DFT results

Hg3ZnTe4 (Pmm2, No. 25)
functional: r²SCAN
energy relative to the I-42m order: 2.993 meV/atom

MgMnSe2 (P-4m2, No. 115), -1% biaxial strain in the (001) plane
functional: PBEsol+DMFT
largest lasting moment of a d shell in the paramagnet: 4.803 μB
largest instantaneous moment of a d shell: 4.823 μB